Crystal & Space group & Case & measured & Theory & Remark & Result \\
\hline
NiAg & I4₁/amd & - & - & DFT (PBEsol) & - & D(E) averaged from about 0.2 eV below to about 0.2 eV above EF 1.216 states/eV per atom; ⟨vF⟩ 2.180 10⁵ m/s; DOS spin polarization near EF -56.16 %; maximum site-projected spin moment 0.265 μB \\
OsS2 & P42/mnm & - & - & DFT-LDA & - & D(E) averaged from about 0.2 eV below to about 0.2 eV above EF 0.278 states/eV per atom \\
WTaGe2Si2 & P4/mmm & - & - & DFT (PBEsol) & - & D(E) averaged from about 0.2 eV below to about 0.2 eV above EF 0.247 states/eV per atom; arithmetic mean of the Voigt and Reuss shear moduli 155.5 GPa; Hill Young's modulus EH 368.4 GPa; elastic tensor component C11 324.3 GPa; elastic tensor component C12 143.5 GPa; elastic tensor component C13 99.23 GPa \\
PtAl₅ & P4/mmm & - & - & revTPSS & - & D(E) averaged from about 0.2 eV below to about 0.2 eV above EF 0.388 states/eV per atom \\
Ti2InC & P63/mmc & at 5 GPa & - & DFT (PBE) & - & D(E) averaged from about 0.2 eV below to about 0.2 eV above EF 0.301 states/eV per atom \\
TaMoCN & P3m1 & - & - & r2SCAN meta-GGA & - & D(E) averaged from about 0.2 eV below to about 0.2 eV above EF 0.256 states/eV per atom; ⟨vF⟩ 3.751 10⁵ m/s \\
CaNiCl3 & Pm-3m & - & - & r2SCAN meta-GGA & - & D(E) averaged from about 0.2 eV below to about 0.2 eV above EF 0.301 states/eV per atom \\
Lu & P6₃/mmc & at a pressure of 4 GPa & - & DFT (PBEsol) & - & D(E) averaged from about 0.2 eV below to about 0.2 eV above EF 1.549 states/eV per atom; intraband plasma frequency ωp (isotropic average) 4.753 eV; intraband plasma frequency ωp (E ∥ ab) 4.041 eV; free-carrier plasma energy in the c direction 5.926 eV; directionally averaged resistivity–mean free path product 8.762 10⁻¹⁶ Ω m²; ρλ figure of merit for basal-plane transport 12.36 10⁻¹⁶ Ω m² \\
CaSn2Sb2 & P-3m1 & - & - & rev-vdW-DF2 & - & D(E) averaged from about 0.2 eV below to about 0.2 eV above EF 0.576 states/eV per atom \\
WMoIrPt & Pmm2 & on the lattice of WMoIrCu & - & DFT (PBEsol) & - & D(E) averaged from about 0.2 eV below to about 0.2 eV above EF 0.474 states/eV per atom; ⟨vF⟩ 5.596 10⁵ m/s; intraband plasma frequency ωp (isotropic average) 5.691 eV; directionally averaged resistivity–mean free path product 9.591 10⁻¹⁶ Ω m² \\
TiMoSi & I4₁md & - & - & DFT (PBE) & doubtful & D(E) averaged from about 0.2 eV below to about 0.2 eV above EF 0.664 states/eV per atom \\
PtCu & Pmmn & - & - & DFT (PBE) & - & D(E) averaged from about 0.2 eV below to about 0.2 eV above EF 0.806 states/eV per atom; ⟨vF⟩ 3.705 10⁵ m/s \\
AlB2-type NbB₂ & - & - & - & DFT (PBE) & - & D(E) averaged from about 0.2 eV below to about 0.2 eV above EF 0.345 states/eV per atom; ⟨vF⟩ 8.118 10⁵ m/s; intraband plasma frequency ωp (isotropic average) 8.395 eV; intraband plasma frequency ωp (E ∥ ab) 8.292 eV; free-carrier plasma energy in the c direction 8.599 eV; directionally averaged resistivity–mean free path product 6.062 10⁻¹⁶ Ω m² \\
cubic LaH₂ & - & - & - & DFT (PBE) & - & D(E) averaged from about 0.2 eV below to about 0.2 eV above EF 0.329 states/eV per atom; ⟨vF⟩ 4.944 10⁵ m/s \\
SrPd₂P₂ & I4/mmm & - & - & DFT (PBEsol) & - & D(E) averaged from about 0.2 eV below to about 0.2 eV above EF 0.366 states/eV per atom; arithmetic mean of the Voigt and Reuss shear moduli 56.87 GPa; Hill Young's modulus EH 147.1 GPa; elastic tensor component C11 187.8 GPa; elastic tensor component C12 66.13 GPa; elastic tensor component C13 90.86 GPa \\
antiperovskite La₃AlN & Pm3̄m & - & - & DFT (PBEsol) & - & D(E) averaged from about 0.2 eV below to about 0.2 eV above EF 0.515 states/eV per atom \\
B1 HfN & - & - & - & PBE+SOC & - & D(E) averaged from about 0.2 eV below to about 0.2 eV above EF 0.306 states/eV per atom; ⟨vF⟩ 10.62 10⁵ m/s \\
B1 LaP & - & at a pressure of 2 GPa & - & WC+SOC & - & D(E) averaged from about 0.2 eV below to about 0.2 eV above EF 0.126 states/eV per atom \\
Ru₅Ir & R32 & - & - & DFT (PBEsol) & - & D(E) averaged from about 0.2 eV below to about 0.2 eV above EF 0.817 states/eV per atom; arithmetic mean of the Voigt and Reuss shear moduli 213.6 GPa; Hill Young's modulus EH 534.2 GPa; elastic tensor component C11 639.3 GPa; elastic tensor component C12 211.2 GPa; elastic tensor component C13 197.9 GPa \\
fluorite-type PtAl₂ & - & (110) plane strained biaxially by +0.8% & - & DFT (PBE) & - & D(E) averaged from about 0.2 eV below to about 0.2 eV above EF 0.400 states/eV per atom; ⟨vF⟩ 9.791 10⁵ m/s; total energy per atom referenced to zero strain 1.301 meV/atom; ⟨σ∥⟩ (tension positive) 1.396 GPa \\
TaSiC2 & P-4m2 & - & - & AM05 & - & D(E) averaged from about 0.2 eV below to about 0.2 eV above EF 0.513 states/eV per atom; ⟨vF⟩ 4.051 10⁵ m/s \\
L12 YPt3 & Pm-3m & - & - & DFT (PBEsol) & - & D(E) averaged from about 0.2 eV below to about 0.2 eV above EF 0.685 states/eV per atom; ⟨vF⟩ 4.065 10⁵ m/s; intraband plasma frequency ωp (isotropic average) 5.042 eV; directionally averaged resistivity–mean free path product 10.16 10⁻¹⁶ Ω m² \\
L21-TiNi₂Al & - & - & TiNi2Al (phase not stated): Young's modulus 262.3 GPa (reaction phase in brazed joint, nanoindentation) & DFT (PBEsol) & - & D(E) averaged from about 0.2 eV below to about 0.2 eV above EF 0.856 states/eV per atom; ⟨vF⟩ 3.063 10⁵ m/s; arithmetic mean of the Voigt and Reuss shear moduli 71.61 GPa; Hill Young's modulus EH 189.6 GPa; elastic tensor component C11 233.4 GPa; elastic tensor component C12 152.6 GPa \\
L12 ScAl₃ & - & - & - & DFT (PBE) & - & D(E) averaged from about 0.2 eV below to about 0.2 eV above EF 0.327 states/eV per atom; ⟨vF⟩ 7.331 10⁵ m/s \\